the gas-phase dissociation BMe2(OCH2CF3) → BMe2 + OCH2CF3 was studied in PBE0-D3(BJ)//ωB97X-D3(BJ) (remark: not checked against measurements), where its BDE at 0 K equals 5.66 eV.
the gas-phase dissociation Mo(NtBu)2H → Mo(NtBu)H + NtBu was studied in B2GP-PLYP-D3(BJ)//ωB97X-D3(BJ) (remark: not checked against measurements; the double hybrid and the other functionals disagree), where its BDE at 0 K equals 5.40 eV.
Within PBE0-D3(BJ)//ωB97X-D3(BJ), the gas-phase dissociation PtBr(CO)2 → PtBr(CO) + CO (remark: not checked against measurements) is found to have a BDE at 0 K of 1.19 eV.
the gas-phase dissociation FeCpEt(CO) → FeCpEt + CO was studied in ωB97M-V//ωB97X-D3(BJ) (remark: not checked against measurements; a ground state's spin is unsure), where its BDE at 0 K equals 0.64 eV.
the gas-phase dissociation MgClBr → MgCl + Br was studied in B2GP-PLYP-D3(BJ)//ωB97X-D3(BJ) (remark: not checked against measurements), where its BDE at 0 K equals 4.05 eV.
the gas-phase dissociation Ni(dmap) → Ni + dmap (dmap: 1-dimethylamino-2-propoxo) was studied in PBE0-D3(BJ)//ωB97X-D3(BJ) (remark: not checked against measurements; the double hybrid and the other functionals disagree), where its BDE at 0 K equals 3.42 eV.
gas-phase RhH(CO) fragmentation yielding RhH and CO was studied in CCSD(T)//ωB97X-D3(BJ) (remark: not checked against measurements; some of this molecule's thresholds have a large triples correction), where its BDE at 0 K equals 2.14 eV.
Within r²SCAN-D4//ωB97X-D3(BJ), the gas-phase dissociation CrO2Me2 → Cr(O)Me2 + O (remark: not checked against measurements; the double hybrid and the other functionals disagree) is found to have a BDE at 0 K of 5.68 eV.
the dissociation of IrH(CO)3 into Ir(CO)3 and H in the gas phase was studied in B2GP-PLYP-D3(BJ)//ωB97X-D3(BJ) (remark: not checked against measurements), where its BDE at 0 K equals 3.30 eV.
the gas-phase dissociation SiH(NsBu2) → SiH + NsBu2 was studied in PBE0-D3(BJ)//ωB97X-D3(BJ) (remark: not checked against measurements), where its BDE at 0 K equals 3.86 eV.
La(SH) → La + SH (gas phase) was studied in CCSD(T)//ωB97X-D3(BJ) (remark: not checked against measurements; spin-contaminated; an atom's spin-orbit lowering may be too small), where its BDE at 0 K equals 3.74 eV.
the dissociation of CCl2BrI into CCl2Br and I in the gas phase was studied in CCSD(T)//ωB97X-D3(BJ) (remark: not checked against measurements), where its BDE at 0 K equals 1.64 eV.
the gas-phase dissociation CH2OMe → CH3OCH + H (parent molecule: methoxymethyl radical) was studied in r²SCAN-D4//ωB97X-D3(BJ) (remark: not checked against measurements), where its BDE at 0 K equals 3.69 eV.
the gas-phase dissociation GeCl3(NC4H8) → GeCl3 + NC4H8 (ligand: pyrrolidino) was studied in B2GP-PLYP-D3(BJ)//ωB97X-D3(BJ) (remark: not checked against measurements), where its BDE at 0 K equals 3.16 eV.
Within PBE0-D3(BJ)//ωB97X-D3(BJ), the dissociation of ZrCl3(OSiH3) into ZrCl2(OSiH3) and Cl in the gas phase (remark: not checked against measurements) is found to have a BDE at 0 K of 4.95 eV.
Within B2GP-PLYP-D3(BJ)//ωB97X-D3(BJ), the gas-phase dissociation ZnCl2(OH2) → ZnCl2 + H2O (remark: not checked against measurements) is found to have a BDE at 0 K of 0.54 eV.